| Compound | Symmetry | Case | Method | Remark | Classical capture barrier from the configuration-coordinate curves (electron capture at charge -1) [eV] |
|---|---|---|---|---|---|
| ordered Hf0.5Zr0.5O2 | Pc | O interstitial, N↑ − N↓ equivalent to 1 μB at q = -1 and 0 μB at q = -2 | r²SCAN | one charge is never the lowest (negative U); such barriers missed their lab check, and real ones can be far lower | 0.49 |